Simulation summary

According to r2SCAN, a neutral B interstitial defect in FeCoPt$_{2}$ (I4/mmm, no. 139) (32-atom cell, from the pure elements) has an energy of formation of 0.86 eV.
At the OFR2 level, a neutral O monovacancy (3-fold site) in YWO$_{4}$ (C2/c, no. 15) (24-atom cell, from the pure elements) (remark: doubtful: it includes the strain energy of another functional's geometry) shows an energy of formation of 5.26 eV.
According to r2SCAN, neutral interstitial Ga in CaGa$_{2}$Al (Pnma, no. 62) (32-atom cell, from the pure elements) has an energy of formation of 0.90 eV.
At the BEEF-vdW level, a neutral O monovacancy (next to 1 Al and 1 Hf) in Sr$_{3}$HfAl$_{2}$O$_{9}$ (P$\bar{3}$m1, no. 164) (45-atom cell, from the pure elements) (remark: doubtful: it includes the strain energy of another functional's geometry) shows an energy of formation of 0.39 eV.
At the r2SCAN level, a neutral Y-on-Al antisite (next to 10 Al) in YRuAl$_{11}$ (P$\bar{1}$, no. 2) (26-atom cell, from the pure elements) shows an energy of formation of 0.96 eV.
At the r2SCAN level, a neutral Au-on-Zn antisite in Zr$_{3}$PtNiAuZn$_{3}$ (P3, no. 143) (27-atom cell, from the pure elements) shows an energy of formation of -0.03 eV.
At the HSE06 level, a neutral Ge monovacancy in Mg$_{2}$GaGe (P2$_{1}$/m, no. 11) (32-atom cell, from the pure elements) (remark: doubtful: it includes the strain energy of another functional's geometry) shows an energy of formation of 1.03 eV.
At the PBEsol level, a neutral Zn vacancy (next to 3 Se and 1 Te) in Zn4Se3Te (Amm2) (32-atom cell, from the pure elements) shows an energy of formation of 2.61 eV.